Q: What does TASK on r2SCAN geometries give for Zn-doped GaAs (F-43m, 3.4×10²⁰ cm⁻³, 1.56% of Ga sites substituted) (periodic array of neutral dopants, at the undoped r2SCAN lattice, no spin-orbit coupling) (remark: not checked against measurements)?
A: The v_doped/v_undoped (band velocity at the Fermi surface, supercell folding corrected) is 0.98, the unfolded spectral weight at the Fermi level is 95 %, the fraction of the band's weight on zinc at the Fermi surface is 1.6 % and the site-projected band weight at the Fermi surface (replaced atom, before doping) is 0.4 %.

Q: What does TASK on r2SCAN geometries give for SnO2 (P42/mnm) with Ti on 6.25% of the Sn sites (1.7×10²¹ cm⁻³) (periodic array of neutral dopants, at the undoped r2SCAN lattice, no spin-orbit coupling) (remark: not checked against measurements)?
A: The doped-to-undoped conduction band velocity ratio at the filling level for one electron per dopant, corrected for supercell band folding is 0.97, the Bloch character of the unfolded conduction band at the filling level for one electron per dopant atom is 89 %, the fraction of conduction-band weight on titanium at the level one electron per dopant would fill to is 3.9 % and the fraction of the conduction band on the replaced host atom prior to doping, at the filling level for one electron per dopant is 3.3 %.